Computed values

HgPbSe2 (P-4m2); r2SCAN+rVV10+SOC; ΔH_mix relative to HgSe (F-43m) and PbSe (F-43m): 41.19 meV per atom
Pb3HgSe4 (P-43m, #215); r2SCAN (remark: doubtful: the cell and its end members may not have kept one structure); ΔH_mix relative to HgSe (F-43m) and PbSe (F-43m): 31.91 meV per atom